First-principles data

| compound | space group | functional | result |
|---|---|---|---|
| Na₂LiTlBr₄ | Cmcm, No. 63 | r²SCAN+rVV10 | sodium electric field gradient (V_zz) 0.23 ×10²¹ V/m²; asymmetry parameter of the electric field gradient at Na 0.22; abs(C_Q) for Na 0.589 MHz; highest ν_NQR(Na) 0.297 MHz; lithium electric field gradient (V_zz) 0.007 ×10²¹ V/m²; asymmetry parameter of the electric field gradient at Li 0.37 |
| Be₂(BO₃)(OH)·H₂O | Cc, No. 9 | r²SCAN+rVV10 | boron electric field gradient (V_zz) 2.60 ×10²¹ V/m²; asymmetry parameter of the electric field gradient at B 0.01; abs(C_Q) for B 2.56 MHz; highest ν_NQR(B) 1.28 MHz |
| Na₂UGeO₆ | P4₂/m, No. 84 | r2SCAN | uranium electric field gradient (V_zz) 88.4 ×10²¹ V/m²; asymmetry parameter of the electric field gradient at U 0.62; germanium electric field gradient (V_zz) 3.76 ×10²¹ V/m²; asymmetry parameter of the electric field gradient at Ge 0.00; abs(C_Q) for Ge 17.8 MHz; highest ν_NQR(Ge) 2.97 MHz |
| LaPaSe4 | P4/mmm | r²SCAN+rVV10 | lanthanum electric field gradient (V_zz) -2.29 ×10²¹ V/m²; asymmetry parameter of the electric field gradient at La 0.00; abs(C_Q) for La 11.4 MHz; highest ν_NQR(La) 2.44 MHz; selenium electric field gradient (V_zz) -7.43 ×10²¹ V/m²; asymmetry parameter of the electric field gradient at Se 0.66 |